Computed values

We ran r²SCAN+rVV10 on Ba3As2O (Pbam) and found that its ω_max is 419 cm-1, its maximum longitudinal phonon frequency at the Gamma point is 346 cm-1, its DOS-weighted average phonon frequency ω_av is 128 cm-1, its Debye temperature from the mean lattice vibrational frequency is 246 K, its largest gap in the vibrational density of states (VDOS) is 40 cm-1 and its phonon zero-point energy E_ZP is 23.9 meV per atom.

We ran r²SCAN+rVV10 on NiP2S6 (C2) and found that its ω_max is 588 cm-1, its maximum longitudinal phonon frequency at the Gamma point is 588 cm-1, its DOS-weighted average phonon frequency ω_av is 278 cm-1, its Debye temperature from the mean lattice vibrational frequency is 534 K, its largest gap in the vibrational density of states (VDOS) is 98 cm-1 and its phonon zero-point energy E_ZP is 51.8 meV per atom.

We ran DFT-r2SCAN on pyrite-type CdS2 (Pa-3) and found that its ω_max is 498 cm-1, its DOS-weighted average phonon frequency ω_av is 193 cm-1, its Debye temperature from the mean lattice vibrational frequency is 370 K, its largest gap in the vibrational density of states (VDOS) is 244 cm-1, its phonon zero-point energy E_ZP is 35.9 meV per atom and its mass-specific isochoric heat capacity at 298 K is 0.386 J/(g K).

When Ta4N5 (I4/m) is calculated with DFT-r2SCAN, the ω_max is 718 cm-1, the DOS-weighted average phonon frequency ω_av is 369 cm-1, the Debye temperature from the mean lattice vibrational frequency is 708 K, the largest gap in the vibrational density of states (VDOS) is 130 cm-1, the phonon zero-point energy E_ZP is 68.7 meV per atom and the mass-specific isochoric heat capacity at 298 K is 0.210 J/(g K).

We ran DFT-r2SCAN on γ-salt of tartar and found that its ω_max is 1514 cm-1, its maximum longitudinal phonon frequency at the Gamma point is 1514 cm-1, its DOS-weighted average phonon frequency ω_av is 436 cm-1, its Debye temperature from the mean lattice vibrational frequency is 836 K, its largest gap in the vibrational density of states (VDOS) is 415 cm-1 and its phonon zero-point energy E_ZP is 81.1 meV per atom.

We ran DFT-r2SCAN on Ba2InO3F (P4/nmm) and found that its ω_max is 675 cm-1, its maximum longitudinal phonon frequency at the Gamma point is 633 cm-1, its DOS-weighted average phonon frequency ω_av is 223 cm-1, its Debye temperature from the mean lattice vibrational frequency is 428 K, its largest gap in the vibrational density of states (VDOS) is 0 cm-1 and its phonon zero-point energy E_ZP is 41.5 meV per atom.

We ran r²SCAN+U on calcium manganese diphosphate (P-1) and found that its ω_max is 1226 cm-1, its maximum longitudinal phonon frequency at the Gamma point is 1226 cm-1, its DOS-weighted average phonon frequency ω_av is 479 cm-1, its Debye temperature from the mean lattice vibrational frequency is 918 K, its largest gap in the vibrational density of states (VDOS) is 176 cm-1 and its phonon zero-point energy E_ZP is 89.0 meV per atom.

When β-chromium orthophosphate is calculated with r²SCAN+U, the ω_max is 1204 cm-1, the DOS-weighted average phonon frequency ω_av is 524 cm-1, the Debye temperature from the mean lattice vibrational frequency is 1005 K, the largest gap in the vibrational density of states (VDOS) is 152 cm-1, the phonon zero-point energy E_ZP is 97.4 meV per atom and the mass-specific isochoric heat capacity at 298 K is 0.635 J/(g K).

When Cu2HgSiTeS3 (Cm) is calculated with DFT-r2SCAN, the ω_max is 497 cm-1, the maximum longitudinal phonon frequency at the Gamma point is 497 cm-1, the DOS-weighted average phonon frequency ω_av is 192 cm-1, the Debye temperature from the mean lattice vibrational frequency is 368 K, the largest gap in the vibrational density of states (VDOS) is 84 cm-1 and the phonon zero-point energy E_ZP is 35.6 meV per atom.

When CaYAgSe3 (P21/m) is calculated with r²SCAN+rVV10, the ω_max is 239 cm-1, the maximum longitudinal phonon frequency at the Gamma point is 239 cm-1, the DOS-weighted average phonon frequency ω_av is 131 cm-1, the Debye temperature from the mean lattice vibrational frequency is 252 K, the largest gap in the vibrational density of states (VDOS) is 0 cm-1 and the phonon zero-point energy E_ZP is 24.4 meV per atom.

When ordered Mg0.2Hg0.8Te (I-4m2) is calculated with r²SCAN+rVV10 (remark: may be too low, without LO-TO splitting), the ω_max is 274 cm-1.

When Np(P2S6)2 (I41/a) is calculated with DFT-r2SCAN, the ω_max is 626 cm-1, the maximum longitudinal phonon frequency at the Gamma point is 626 cm-1, the DOS-weighted average phonon frequency ω_av is 270 cm-1, the Debye temperature from the mean lattice vibrational frequency is 518 K, the largest gap in the vibrational density of states (VDOS) is 112 cm-1 and the phonon zero-point energy E_ZP is 50.2 meV per atom.

When NaInSi2O6 (C2/c) is calculated with DFT-r2SCAN, the ω_max is 1152 cm-1, the maximum longitudinal phonon frequency at the Gamma point is 1152 cm-1, the DOS-weighted average phonon frequency ω_av is 457 cm-1, the Debye temperature from the mean lattice vibrational frequency is 877 K, the largest gap in the vibrational density of states (VDOS) is 115 cm-1 and the phonon zero-point energy E_ZP is 85.1 meV per atom.

We ran DFT-r2SCAN on B2 ScIr and found that its ω_max is 354 cm-1, its DOS-weighted average phonon frequency ω_av is 182 cm-1, its Debye temperature from the mean lattice vibrational frequency is 349 K, its largest gap in the vibrational density of states (VDOS) is 46 cm-1, its phonon zero-point energy E_ZP is 33.8 meV per atom and its mass-specific isochoric heat capacity at 298 K is 0.195 J/(g K).

When CaLa2PtO6 (P21/c) is calculated with DFT-r2SCAN, the ω_max is 656 cm-1, the maximum longitudinal phonon frequency at the Gamma point is 653 cm-1, the DOS-weighted average phonon frequency ω_av is 308 cm-1, the Debye temperature from the mean lattice vibrational frequency is 590 K, the largest gap in the vibrational density of states (VDOS) is 60 cm-1 and the phonon zero-point energy E_ZP is 57.2 meV per atom.

When orthorhombic zinc(II) chloride is calculated with r²SCAN+rVV10, the ω_max is 329 cm-1, the maximum longitudinal phonon frequency at the Gamma point is 329 cm-1, the DOS-weighted average phonon frequency ω_av is 172 cm-1, the Debye temperature from the mean lattice vibrational frequency is 330 K, the largest gap in the vibrational density of states (VDOS) is 101 cm-1 and the phonon zero-point energy E_ZP is 31.9 meV per atom.

We ran DFT-r2SCAN on Cr4SnSe8 (R-3m) and found that its ω_max is 264 cm-1, its DOS-weighted average phonon frequency ω_av is 149 cm-1, its Debye temperature from the mean lattice vibrational frequency is 286 K, its largest gap in the vibrational density of states (VDOS) is 0 cm-1, its phonon zero-point energy E_ZP is 27.7 meV per atom and its mass-specific isochoric heat capacity at 298 K is 0.322 J/(g K).

We ran DFT-r2SCAN on ScNi4As2 (P42/mnm) and found that its ω_max is 312 cm-1, its DOS-weighted average phonon frequency ω_av is 188 cm-1, its Debye temperature from the mean lattice vibrational frequency is 360 K, its largest gap in the vibrational density of states (VDOS) is 0 cm-1, its phonon zero-point energy E_ZP is 34.9 meV per atom and its mass-specific isochoric heat capacity at 298 K is 0.377 J/(g K).

When Sr2Hf3S8 (C2/m) is calculated with r²SCAN+rVV10, the ω_max is 368 cm-1, the DOS-weighted average phonon frequency ω_av is 193 cm-1, the Debye temperature from the mean lattice vibrational frequency is 371 K, the largest gap in the vibrational density of states (VDOS) is 0 cm-1, the phonon zero-point energy E_ZP is 36.0 meV per atom and the mass-specific isochoric heat capacity at 298 K is 0.307 J/(g K).

When ordered Ba0.75Sr2.25AlO4F (P422) is calculated with DFT-r2SCAN, the ω_max is 808 cm-1, the maximum longitudinal phonon frequency at the Gamma point is 808 cm-1, the DOS-weighted average phonon frequency ω_av is 295 cm-1, the Debye temperature from the mean lattice vibrational frequency is 567 K, the largest gap in the vibrational density of states (VDOS) is 172 cm-1 and the phonon zero-point energy E_ZP is 54.9 meV per atom.

When SrLaAuSe2S (Cmcm) is calculated with r²SCAN+rVV10, the ω_max is 253 cm-1, the maximum longitudinal phonon frequency at the Gamma point is 249 cm-1, the DOS-weighted average phonon frequency ω_av is 123 cm-1, the Debye temperature from the mean lattice vibrational frequency is 235 K, the largest gap in the vibrational density of states (VDOS) is 0 cm-1 and the phonon zero-point energy E_ZP is 22.8 meV per atom.

We ran DFT-r2SCAN on Ti2Ni2AlSb (I-42d) and found that its ω_max is 360 cm-1, its DOS-weighted average phonon frequency ω_av is 225 cm-1, its Debye temperature from the mean lattice vibrational frequency is 431 K, its largest gap in the vibrational density of states (VDOS) is 0 cm-1, its phonon zero-point energy E_ZP is 41.8 meV per atom and its mass-specific isochoric heat capacity at 298 K is 0.372 J/(g K).

We ran DFT-r2SCAN on TiRhAs (F-43m) and found that its ω_max is 305 cm-1, its maximum longitudinal phonon frequency at the Gamma point is 304 cm-1, its DOS-weighted average phonon frequency ω_av is 203 cm-1, its Debye temperature from the mean lattice vibrational frequency is 390 K, its largest gap in the vibrational density of states (VDOS) is 15 cm-1 and its phonon zero-point energy E_ZP is 37.8 meV per atom.

When Y4IrIn (F-43m) is calculated with DFT-r2SCAN, the ω_max is 194 cm-1, the DOS-weighted average phonon frequency ω_av is 113 cm-1, the Debye temperature from the mean lattice vibrational frequency is 218 K, the largest gap in the vibrational density of states (VDOS) is 10 cm-1, the phonon zero-point energy E_ZP is 21.1 meV per atom and the mass-specific isochoric heat capacity at 298 K is 0.220 J/(g K).

We ran r²SCAN+U+rVV10 on manganese(IV) fluoride (P21/c) and found that its ω_max is 799 cm-1, its maximum longitudinal phonon frequency at the Gamma point is 799 cm-1, its DOS-weighted average phonon frequency ω_av is 351 cm-1, its Debye temperature from the mean lattice vibrational frequency is 672 K, its largest gap in the vibrational density of states (VDOS) is 61 cm-1 and its phonon zero-point energy E_ZP is 65.2 meV per atom.

We ran DFT-r2SCAN on HfSn (P213) and found that its ω_max is 191 cm-1.

When Ba2AgTeO6 (I4/m) is calculated with DFT-r2SCAN, the ω_max is 670 cm-1, the DOS-weighted average phonon frequency ω_av is 280 cm-1, the Debye temperature from the mean lattice vibrational frequency is 538 K, the largest gap in the vibrational density of states (VDOS) is 92 cm-1, the phonon zero-point energy E_ZP is 52.1 meV per atom and the mass-specific isochoric heat capacity at 298 K is 0.342 J/(g K).

When tetragonal rutile vanadium(IV) oxide is calculated with r²SCAN+U, the ω_max is 826 cm-1, the DOS-weighted average phonon frequency ω_av is 383 cm-1, the Debye temperature from the mean lattice vibrational frequency is 735 K, the largest gap in the vibrational density of states (VDOS) is 14 cm-1, the phonon zero-point energy E_ZP is 71.3 meV per atom and the mass-specific isochoric heat capacity at 298 K is 0.672 J/(g K). In experiments on VO2 (P21/c), the Debye temperature is 700 K (calorimetric, from heat capacity at 50-100 K, vacuum adiabatic calorimetry).

When RhSeF (C2/m) is calculated with r²SCAN+rVV10, the ω_max is 407 cm-1, the maximum longitudinal phonon frequency at the Gamma point is 407 cm-1, the DOS-weighted average phonon frequency ω_av is 224 cm-1, the Debye temperature from the mean lattice vibrational frequency is 430 K, the largest gap in the vibrational density of states (VDOS) is 0 cm-1 and the phonon zero-point energy E_ZP is 41.6 meV per atom.

When Sr2MnZrS5 (Cmc21) is calculated with DFT-r2SCAN, the ω_max is 364 cm-1, the maximum longitudinal phonon frequency at the Gamma point is 359 cm-1, the DOS-weighted average phonon frequency ω_av is 184 cm-1, the Debye temperature from the mean lattice vibrational frequency is 353 K, the largest gap in the vibrational density of states (VDOS) is 0 cm-1 and the phonon zero-point energy E_ZP is 34.3 meV per atom.

When Al6(BO3)5F3 (P63/m) is calculated with DFT-r2SCAN, the ω_max is 1464 cm-1, the DOS-weighted average phonon frequency ω_av is 591 cm-1, the Debye temperature from the mean lattice vibrational frequency is 1135 K, the largest gap in the vibrational density of states (VDOS) is 160 cm-1, the phonon zero-point energy E_ZP is 110.0 meV per atom and the mass-specific isochoric heat capacity at 298 K is 0.808 J/(g K).

We ran r²SCAN+rVV10 on diantimony triselenide (R-3c) (remark: has imaginary modes; may be too low, without LO-TO splitting) and found that its ω_max is 204 cm-1.